DFT results

Within ωB97M-V//ωB97X-D3(BJ), gaseous SbCl2(OiPr) (name: dichloro(isopropoxo)antimony) is found to have an O 2p contribution to the orbital from which the electron is removed in vertical ionisation of 62 %, a C 2p contribution to the orbital from which the electron is removed in vertical ionisation of 22 %, a Cl 3p contribution to the orbital from which the electron is removed in vertical ionisation of 8 % and a root-mean-square (RMS) radius of the orbital from which the electron is removed in vertical ionization of 1.7 Å.